DFT results

Y₆Ga₂O in P2₁/c by r2SCAN → magnetic moment 0.44 μB/atom
Pt₂Cu₃ in R3̄m by r2SCAN → density 14.55 g/cm³, energy above competing phases 33 meV/atom, cohesive energy 4.75 eV/atom, states at Fermi level 0.36 per eV per atom
Fe₅Pd in Cmmm, (061) face by r2SCAN → surface energy 2.21 J/m2
Cs2TiS3 in Cmcm by r2SCAN → density 3.60 g/cm³, energy above competing phases -67 meV/atom, cohesive energy 4.11 eV/atom
Fe₂Ni₉Cu in P4/mmm by r2SCAN → mean energy of a set of vacancies 1.66 eV
SrGeO₃ in P1̄ by r2SCAN → shear modulus 27 GPa, Young's modulus 71 GPa
CdBe₂S₃ in Fdd2 by HSE06 → computed band gap 3.97 eV
Zn₂Sn₂As₃N in C2, Cᵢ center by r2SCAN → binding energy of one added C atom -2.14 eV, volume that one added C atom takes up 25.7 Å³, change of the cell's net moment with one C atom added 0.00 μB